Simulation summary

Calculations on H abstraction from CH₃CH₂OH* to give CH₂CH₂OH* and H* on Mo(110) bearing 1.7 PhEt per nm² (1.75 nm² cell, PhEt: ethylbenzene) with harmonic transition-state theory on optB88-vdW//rev-vdW-DF2 (remark: the same calculation in rev-vdW-DF2 missed its lab check on clean surfaces' barriers; the search may have missed a lower arrangement of the layer; any barrier to entering the layer is left out) yield a log10 γ (reaction probability per gas-phase collision with the surface, no blocking by the layer, 300 °C) of -3.4.

With harmonic transition-state theory on optB88-vdW//rev-vdW-DF2, we obtain for the reaction Ru(C2H5)Cp(CO)2* → Ru(C2H5)Cp(CO)* + CO* on Ru(10-15) precovered with 4.1 C2H5 per nm² (cell cross-section 1.69 nm^2) (remark: the same calculation in rev-vdW-DF2 missed its lab check on clean surfaces' barriers; any barrier to entering the layer is left out; may be too fast, as any rise to the separated fragments isn't counted) a log10 γ (reaction probability per gas-phase collision with the surface, no blocking by the layer, 300 °C) of 0.0.

With harmonic transition-state theory on rev-vdW-DF2, we obtain for Cl loss from adsorbed RhCl₃ to give RhCl₂* and Cl* on the Al/Rh termination of RhAl(110) after preadsorption of 3.0 CH₃CH(CH₂)CH₃/nm² (cell cross-section 1.01 nm^2) (remark: this method missed its lab check on clean surfaces' barriers; the layer rearranges into a higher form than its reference, and a lower one may exist; may be too fast, as any rise to the separated fragments isn't counted) a log10 γ (reaction probability per gas-phase collision with the surface, no blocking by the layer, 300 °C) of 0.0.

With harmonic transition-state theory on r2SCAN+rVV10//rev-vdW-DF2, we obtain for CH₃OH* → CH₃O* + H* on Rh(211) already carrying 9.4 × 10¹⁴ CO/cm² (cell cross-section 1.07 nm^2) (remark: the same calculation in rev-vdW-DF2 missed its lab check on clean surfaces' barriers; the layer rearranges into a higher form than its reference, and a lower one may exist; any barrier to entering the layer is left out; the slab's lower magnetic state isn't used) a log10 γ (reaction probability per gas-phase collision with the surface, no blocking by the layer, 300 °C) of -3.5.

Calculations on NH₃* → NH₂* + H* on Ir(211) with 1.6 hfac ligands per nm² preadsorbed (1.82 nm² cell, hfac: hexafluoroacetylacetonate) with harmonic transition-state theory on optB88-vdW//rev-vdW-DF2 (remark: the same calculation in rev-vdW-DF2 missed its lab check on clean surfaces' barriers; any barrier to entering the layer is left out) yield a log10 γ (reaction probability per gas-phase collision with the surface, no blocking by the layer, 300 °C) of 0.0.

Calculations on the reaction SiH2Cl2* → SiH2Cl* + Cl* on Si-terminated CoSi2(111) precovered with 2.7 Me-amd per nm² (1.49 nm² cell, Me-amd: N,N'-dimethylacetamidinate) with harmonic transition-state theory on rev-vdW-DF2 (remark: this method missed its lab check on clean surfaces' barriers; the layer has a lower arrangement that the search missed; the barrier may be too low, as DFT didn't follow the whole path; any barrier to entering the layer is left out) yield a log10 γ (reaction probability per gas-phase collision with the surface, no blocking by the layer, 300 °C) of -0.1.

With harmonic transition-state theory on optB88-vdW//rev-vdW-DF2, we obtain for Ni(CH₂CHCH₂)₂* → Ni(CH₂CHCH₂)(CH₂CCH₂)* + H* on δ-Ni₂Si(100) (axes b < a < c), Ni termination, 22.9 Ni per nm² precoverage (cell cross-section 1.05 nm^2) (remark: the same calculation in rev-vdW-DF2 missed its lab check on clean surfaces' barriers; the program warned about an electronic state; only an estimate, as no saddle converged; may be too fast, as any rise to the separated fragments isn't counted) a log10 of the reaction probability per gas-surface collision at 300 °C of 0.0.

With harmonic transition-state theory on r2SCAN+rVV10//rev-vdW-DF2, we obtain for Si₃H₈(a) → SiH₃SiHSiH₃(a) + H(a) on Si-terminated t-MoSi₂(112) predosed to a coverage of 5.6 I atoms/nm² (cell cross-section 1.24 nm^2) (remark: the same calculation in rev-vdW-DF2 missed its lab check on clean surfaces' barriers; the barrier may be far too high, as the path may not begin at the reactant's lowest pose; the surface itself rearranges; the layer rearranges into a higher form than its reference, and a lower one may exist; the search may have missed a lower arrangement of the layer) a log10 γ (reaction probability per gas-phase collision with the surface, no blocking by the layer, 300 °C) of -12.0.

Calculations on SiH₂Cl₂(ads) → SiH₂Cl(ads) + Cl(ads) on Si-terminated NbSi₂(101̄2) at an Cl precoverage of 9.1 nm⁻² (cell cross-section 1.53 nm^2) with harmonic transition-state theory on rev-vdW-DF2 (remark: this method missed its lab check on clean surfaces' barriers; the layer has a lower arrangement that the search missed; the surface itself rearranges; counts from the reactant's rearranged layer; the top may be too high, as its layer is in a higher form than the reactant's; the search may have missed a lower arrangement of the layer; may include a further rebuilding of the surface; any barrier to entering the layer is left out; only an estimate, as no saddle converged) yield a log10 γ (reaction probability per gas-phase collision with the surface, no blocking by the layer, 300 °C) of -17.6.

Calculations on the reaction Al(C2H5)2(EtCp)* → Al(C2H5)(EtCp)* + C2H5* on Al-terminated NiAl(100) with harmonic transition-state theory on rev-vdW-DF2 (remark: this method missed its lab check on barriers) yield a log10 of the reaction probability per gas-surface collision at 300 °C of 0.0.

Calculations on the reaction NiCp(NO)* → Ni(Cp)* + NO* on Ni/Si-terminated NiSi(111) precovered with 2.6 Si per nm² (1.16 nm² cell) with harmonic transition-state theory on r2SCAN+rVV10//rev-vdW-DF2 (remark: the same calculation in rev-vdW-DF2 missed its lab check on clean surfaces' barriers; may be too fast, as any rise to the separated fragments isn't counted) yield a log10 of the reaction probability per gas-surface collision at 300 °C of 0.0.

Calculations on SiH₃CH₃(a) → SiH₂CH₃(a) + H(a) on Si-terminated t-WSi₂(112) predosed to a coverage of 8.0 Cl atoms/nm² (cell cross-section 1.24 nm^2) with harmonic transition-state theory on rev-vdW-DF2 (remark: this method missed its lab check on clean surfaces' barriers; the layer has a lower arrangement that the search missed; the surface itself rearranges; counts from the reactant's rearranged layer; the top may be too high, as its layer is in a higher form than the reactant's; may include a further rebuilding of the surface) yield a log10 γ (reaction probability per gas-phase collision with the surface, no blocking by the layer, 300 °C) of -17.2.